[transition-state theory on optB88-vdW//r²SCAN+rVV10 (no better than guessing on published processes)] bare TiN(100) vs. a-SiO₂, σ(OH) = 4.1 nm⁻², initial uptake of bis(cyclopentadienyl)ruthenium after the inhibitor pyridine (100 Pa; a full layer wherever it stays), precursor at 10 Pa (remark: r2SCAN+rVV10 missed its lab check on sticking probabilities; first steps on ideal surfaces, not a film's selectivity; one patch of a glass that a learned potential made; the slab has a lower form; this approach missed its lab check on selectivity; uptake on TiN(100) may be too low): log10 of the uptake rate ratio, TiN(100) versus SiO₂, 150 °C = -29.7, log10 of the uptake rate ratio, TiN(100) versus SiO₂, 250 °C = -24.8, log10 of the uptake rate ratio, TiN(100) versus SiO₂, 350 °C = -21.5
[r²SCAN+rVV10] free-standing (111) slab of polar orthorhombic (Pca21) ZrO₂ with 5 cation layers, polar axis c, with 1 H2O taken up on each face and 1 × (H⁺ taken off on the positive face and H⁺ added on the negative face) per 46 Å² cell (remark: not checked against measurements): mean M–(μ_3-O) bond distance on the face with negative bound charge = 2.14 angstrom, mean Bader charge qB of oxygen with 3 cation neighbours at the negatively polarised face = -1.33 e, mean M–(μ_4-O) bond distance on the face with negative bound charge = 2.19 angstrom, mean Bader charge qB of oxygen with 4 cation neighbours at the negatively polarised face = -1.35 e, average M–OH bond length for OH attached to 1 metal center at the P− surface = 2.07 angstrom, mean net charge from Bader analysis of OH with 1 cation neighbour on the polarisation's negative face = -0.67 e
[PBEsol on HSE06 geometries] monoclinic Ga₂O₃, manganese-for-gallium substitution, charge 0, spin 2, on the Ga site with 6 O at a mean 2.00 Å, about C1 symmetry, nucleus: Ga with 4 O at 1.81 to 1.87 Å, 3.35 Å from the atom with the most spin (remark: the isotropic part lacks core polarization): isotropic hf interaction constant a of ⁶⁹Ga = 14.3 MHz, dipolar hyperfine coupling T(⁶⁹Ga) (A∥ = A_iso + 2T) = 0.64 MHz
[DFT (r2SCAN)] monoclinic (P21/c) Hf0.5Zr0.5O2 with Sn on 6.25% of the cation sites, clamped to the polar phase's (001) plane at -2% biaxial strain, in its own lowest orientation, one quasi-random Hf15Zr15Sn2O64 cell (remark: not checked against measurements): short lattice constant of the pseudocubic cell = 4.946 angstrom, second-longest pseudocubic lattice parameter = 5.170 angstrom, maximum pseudocubic lattice parameter = 5.380 angstrom
[r²SCAN+rVV10] hydroxylated anatase TiO₂ (001) facet with 4.7 singly coordinated OH groups per nm², Mo atom (in F5Mo; bonded to 5 F, and to O of the surface) of reacted MoF6 (split into F5MoO (with O from the slab, on Ti) and F (on Ti)), coverage 0.78 per nm² (remark: the real surface's full reconstruction is left out; other products may be lower): shortest Mo-F bond distance = 1.83 angstrom, maximum bond distance r_max(Mo–F) = 2.21 angstrom, interatomic distance of the Mo-O bond (adsorbate to substrate) = 1.65 angstrom, height relative to the topmost heavy atom of the surface before adsorption = 1.8 angstrom
[r²SCAN+rVV10] SiH₄(ads) on TiN(111) with NH termination, one NH on every next nitrogen lattice site, coverage 1.08 per nm², intact (remark: an idealized termination): nearest nonbonded approach of adsorbate Si to surface H = 2.97 angstrom, largest change in silicon-hydrogen bond length on adsorption = 0.002 angstrom
[optB88-vdW//r²SCAN+rVV10] clean W(110) surface, reaction Ru(tmm)(CO)3 → C7H5O3Ru* + H* (by C-H scission; Ru(tmm)(CO)3 = tricarbonyl(trimethylenemethane)ruthenium) at a full inhibitor layer of butanal (bound by butanal → C4H7O* + ½ H2; 4.0 per nm²), 1.48 nm² cell (remark: not checked against measurements; an unconfirmed saddle; the inhibitors move aside, over an unknown barrier): ΔETS (vs. separated reactants) = 1.94 eV, reaction barrier from the adsorbed state = 2.48 eV, inhibitor-induced shift in transition-state energy (inhibited minus uninhibited surface, each at its best site) = 6.52 eV
[DFT (r2SCAN)] polar orthorhombic (Pca21) HfO2 with Sc on 6.25% of the cation sites and compensating vacancies on 1.56% of the O sites, stress-free, one quasi-random Hf30Sc2O63 cell, uniform polarization reversal through the tetragonal structure (remark: not checked against measurements): ferroelectric switching barrier = 67.4 meV per formula unit, total energy change on polarization reversal with the dopant configuration frozen = 5.9 meV per formula unit, spontaneous polarization Ps (half the switched charge along c) = 48.7 μC cm⁻²
[r²SCAN+rVV10] wurtzite GaN doped with Mg on 12.5% of cation sites and charge-compensated by vacancies on 4.17% of the N sites, stress-free, one quasi-random Ga42Mg6N46 cell (remark: not checked against measurements): longitudinal acoustic velocity along c (open circuit) = 7.73 km/s
[DFT (r2SCAN)] amorphous InGaZnO₄, O atom (bonded to 1 In, 1 Ga and 1 Zn; 2.94 Å from the defect) at an O vacancy (charge +2; the missing O was bonded to 2 In, 1 Ga and 1 Zn; nearest metals In at 2.3 Å, In at 2.3 Å, Zn at 2.5 Å, Ga at 2.9 Å and Ga at 3.2 Å) (remark: not checked against measurements; a learned potential made the glass; without the cell's charged background, about 0.2 eV higher per unit of positive charge; with the core hole its sign may differ): initial-state oxygen 1s core-electron binding energy minus its mean value in the film without defects = 0.65 eV, initial-state chemical shift of the O 1s XPS binding energy from the same atom's defect-free value = 0.49 eV
[LAK on r²SCAN geometries] amorphous In-Ga-Zn oxide (In:Ga:Zn = 5:1:3), Zn atom (with a share of the trapped electrons; neighbours O at 2.03, 2.03 and 2.07 Å; nearest metal In at 2.62 Å; 2.39 Å from the defect) at interstitial H (charge -1; as a hydroxyl; nearest metals Zn at 2.4 Å, In at 2.6 Å, Zn at 2.6 Å, In at 2.7 Å and Zn at 2.9 Å) (remark: such values missed their lab check; a learned potential made the glass; it may ionize in a larger cell; metals trap two of the electrons, and in HSE06 such forms are almost never as stable as charge +1; includes a lasting rearrangement of the glass): ⁶⁷Zn quadrupolar coupling constant C_Q = 23.2 MHz, ηQ = 0.42
[HSE06 ΔSCF] Al2O3 on In0.5Ga0.5As(110), Al atom (bonded to 4 O at 1.69 to 1.90 Å; 6.0 Å into the amorphous Al2O3 from the interface) in a stack (remark: atoms' shifts narrowly missed their lab check; one small model of the interface; the alloy is an ordered stand-in; the frozen core made Al's shifts 12% off in test molecules): Al 2p BE shift (reference: mean peak position inside the amorphous Al₂O₃ film) = -0.41 eV